crystal & space group & case & functional & density of states N(E) averaged over approximately E$_F$ ± 0.4 eV [states/eV per atom] \\
\hline
Pd-Bi compound Pd$_3$Bi & Pmma, #51 & neutral V$_\text{Pd}$ (site 2 of 4), supercell of 32 atoms & r2SCAN+SOC & 0.498 \\
TiNb$_7$Al$_4$C$_4$ (titanium niobium aluminum carbide) & P3m1, #156 & Mo$_\text{Nb}$ (site 3 of 7), with 14.3% molybdenum & DFT-PBEsol & 0.394 \\